compound & space group & case & functional & remark & result \\
\hline
AcSbS3 & P21 & no spin & r2SCAN+rVV10 & - & theoretical VBM–CBM gap 2.10 eV \\
NbW3O8 & Fmmm & - & r2SCAN+U & - & mass density 9.07 g/cm³ \\
SnSi6 & C2/m & - & r2SCAN & - & E_form 0.04 eV/atom \\
Ga2SiS5 & P21 & - & r2SCAN+rVV10 & - & E_form -0.77 eV/atom \\
TiMo2Be9 & R-3m & - & the RPA on formation and cohesion (on r2SCAN's orbitals) & from hcp Ti & RPA formation energy -0.27 eV/atom \\
Co2Ni4B & P4/nbm & - & r2SCAN & - & volume per atom 9.8 A^3/atom \\
CaAuGaO4 & P21/c & - & r2SCAN & - & volume per atom 12.4 A^3/atom \\
Ba3YWAs5 & P-1 & - & r2SCAN & - & E_form -1.08 eV/atom \\
CaAl2HfO6 & Pmn21 & - & r2SCAN & - & mass density 6.25 g/cm³; cohesion energy 6.71 eV/atom \\
TiMoN2 & P63/mmc & - & r2SCAN & - & E_form -1.05 eV/atom \\
MgTiTe & P3m1 & - & r2SCAN+rVV10 & - & mass density 4.02 g/cm³; energy above the convex hull of competing phases 121 meV per atom; cohesion energy 3.64 eV/atom; DOS(EF) 0.16 per eV per atom \\
MnAl5 & P-62m & (10-10) surface & r2SCAN & - & WF 4.04 eV \\
Nb3Mn & Pm-3n & - & PBEsol & the magnetic order is undecided & maximum on-site magnetic moment 1.01 Bohr magnetons; μ0M 0.00 T; magnitude of the spin polarization at the Fermi level 0.00 %; energy gain of the FM state over the most stable alternative spin configuration -3 meV per magnetic atom \\
Sr2PbTeSe2 & I4/mmm & - & HSE06 & - & theoretical direct band gap 1.66 eV \\
Zn2MnSnO6 & R-3m & - & r2SCAN+U+rVV10 & - & mass density 5.73 g/cm³; energy above the convex hull of competing phases 251 meV per atom; DOS(EF) 0.30 per eV per atom \\
Mg2CoSe3 & Pmmn & - & r2SCAN+rVV10 & - & E_form -1.03 eV/atom \\
CrVOI2 & P42/mmc & - & r2SCAN & - & E_form -1.14 eV/atom \\
Tm2GeTe4 & C2/m & - & r2SCAN+rVV10 & - & volume per atom 31.5 A^3/atom \\
Ru2InSb5 & P21/c & - & r2SCAN+rVV10 & - & volume per atom 23.3 A^3/atom \\
GeSb2Se6 & P-1 & no spin & r2SCAN+rVV10 & - & mass density 5.17 g/cm³; cohesion energy 3.09 eV/atom \\
BaHfAl & Cmcm & - & r2SCAN & - & volume per atom 35.2 A^3/atom \\
zinc-blende LiI & F-43m & - & r2SCAN & - & relative energy of the rock-salt structure 22 meV per atom \\
Ta5C3 & Cm & - & r2SCAN & - & theoretical VBM–CBM gap 0.00 eV \\
CaHfGe2 & Pnma & - & r2SCAN & - & magnetic moment 0.00 Bohr magnetons per atom \\